First-principles data

* Y2ZnSe (Cmcm, No. 63): r2SCAN meta-GGA elastic constant C11 108 GPa, elastic constant C12 33.4 GPa, elastic constant C13 71.9 GPa, elastic constant C22 160 GPa, elastic constant C23 35.5 GPa, elastic constant C33 118 GPa
* Ag6Al5 (Cm, No. 8): r2SCAN meta-GGA elastic constant C46 -4.5 GPa
* RhSbSe (P213, No. 198): r2SCAN meta-GGA elastic constant C11 249 GPa, elastic constant C12 59.4 GPa, elastic constant C44 64.4 GPa
* Ba3Sc2O5Te (P4/mmm, No. 123): r2SCAN meta-GGA elastic constant C11 158 GPa, elastic constant C12 80.9 GPa, elastic constant C13 47.3 GPa, elastic constant C33 96.5 GPa, elastic constant C44 46.9 GPa, elastic constant C66 77.1 GPa
* Ti2TaSe6 (P-31m, No. 162): r²SCAN+rVV10 elastic constant C11 134 GPa, elastic constant C12 28.8 GPa, elastic constant C13 11.4 GPa, elastic constant C33 44.0 GPa, elastic constant C44 14.4 GPa, elastic constant C15 4.6 GPa
* Na(ClO2)F2 (Cmcm, No. 63): r2SCAN meta-GGA elastic constant C11 91.4 GPa, elastic constant C12 5.0 GPa, elastic constant C13 26.8 GPa, elastic constant C22 27.9 GPa, elastic constant C23 10.9 GPa, elastic constant C33 42.3 GPa
* Ta2MoSeS5 (Cm, No. 8): r²SCAN+rVV10 elastic constant C11 206 GPa, elastic constant C12 58.0 GPa, elastic constant C13 8.5 GPa, elastic constant C22 202 GPa, elastic constant C23 7.7 GPa, elastic constant C33 48.5 GPa
* CaAu2Sn2 (C2/m, No. 12): r2SCAN meta-GGA elastic constant C44 26.2 GPa, elastic constant C55 19.9 GPa, elastic constant C66 12.6 GPa, elastic constant C15 -2.5 GPa, elastic constant C25 3.0 GPa, elastic constant C35 -20.3 GPa
* AgZn3InS5 (P1, No. 1): r2SCAN meta-GGA elastic constant C24 0.0 GPa, elastic constant C25 0.1 GPa, elastic constant C26 0.1 GPa, elastic constant C34 -0.1 GPa, elastic constant C35 -0.1 GPa, elastic constant C36 0.2 GPa
* Y2IrAl (P21/m, No. 11): r2SCAN meta-GGA elastic constant C11 115 GPa, elastic constant C12 59.6 GPa, elastic constant C13 50.9 GPa, elastic constant C22 122 GPa, elastic constant C23 76.9 GPa, elastic constant C33 98.5 GPa
* K2HgCl4·H2O (Pbam, No. 55): r2SCAN meta-GGA elastic constant C11 29.1 GPa, elastic constant C12 11.8 GPa, elastic constant C13 12.2 GPa, elastic constant C22 35.8 GPa, elastic constant C23 14.1 GPa, elastic constant C33 24.7 GPa
* Ca3Al3N5 (P-1, No. 2): r2SCAN meta-GGA elastic constant C24 3.2 GPa, elastic constant C25 -6.3 GPa, elastic constant C26 27.8 GPa, elastic constant C34 10.6 GPa, elastic constant C35 -38.7 GPa, elastic constant C36 3.5 GPa
* Hf3CuO (Cmcm, No. 63): r2SCAN meta-GGA elastic constant C44 60.7 GPa, elastic constant C55 88.2 GPa, elastic constant C66 111 GPa
* LaMg2Si2 (I4/mmm, No. 139): r2SCAN meta-GGA elastic constant C11 135 GPa, elastic constant C12 35.3 GPa, elastic constant C13 40.1 GPa, elastic constant C33 122 GPa, elastic constant C44 43.6 GPa, elastic constant C66 56.2 GPa
* La6SbSe5 (C2/m, No. 12): r²SCAN+rVV10 elastic constant C46 28.2 GPa
* V2Ni3Ga (Cmmm, No. 65): r2SCAN meta-GGA elastic constant C11 231 GPa, elastic constant C12 133 GPa, elastic constant C13 169 GPa, elastic constant C22 225 GPa, elastic constant C23 188 GPa, elastic constant C33 253 GPa
* Ba3Cu4Sb4 (C2/m, No. 12): r²SCAN+rVV10 elastic constant C11 103 GPa, elastic constant C12 39.2 GPa, elastic constant C13 33.6 GPa, elastic constant C22 114 GPa, elastic constant C23 28.2 GPa, elastic constant C33 81.0 GPa
* Ti5MoIr6 (Immm, No. 71): r2SCAN meta-GGA elastic constant C44 125 GPa, elastic constant C55 161 GPa, elastic constant C66 109 GPa
* Cu2ZrTeSe2 (C2/m): r2SCAN meta-GGA elastic constant C11 107 GPa, elastic constant C12 33.3 GPa, elastic constant C13 33.6 GPa, elastic constant C22 111 GPa, elastic constant C23 35.6 GPa, elastic constant C33 85.0 GPa
* BaGa2GeSe6 (P1, No. 1): r²SCAN+rVV10 elastic constant C11 69.3 GPa, elastic constant C12 19.4 GPa, elastic constant C13 12.3 GPa, elastic constant C22 64.5 GPa, elastic constant C23 21.0 GPa, elastic constant C33 67.4 GPa
* Ba2Pt3Ga (Pmm2, No. 25): r2SCAN meta-GGA elastic constant C11 119 GPa, elastic constant C12 44.4 GPa, elastic constant C13 84.8 GPa, elastic constant C22 80.7 GPa, elastic constant C23 42.4 GPa, elastic constant C33 132 GPa
* La2N2Se (C2/c, No. 15): r2SCAN meta-GGA elastic constant C11 152 GPa, elastic constant C12 58.9 GPa, elastic constant C13 57.5 GPa, elastic constant C22 133 GPa, elastic constant C23 43.0 GPa, elastic constant C33 161 GPa
* Co2GaAl (P4/mmm, No. 123): r2SCAN meta-GGA elastic constant C11 258 GPa, elastic constant C12 146 GPa, elastic constant C13 131 GPa, elastic constant C33 332 GPa, elastic constant C44 141 GPa, elastic constant C66 151 GPa
* Li2BaSi (Pmmn, No. 59): r2SCAN meta-GGA elastic constant C11 68.5 GPa, elastic constant C12 14.2 GPa, elastic constant C13 5.1 GPa, elastic constant C22 50.1 GPa, elastic constant C23 30.0 GPa, elastic constant C33 41.3 GPa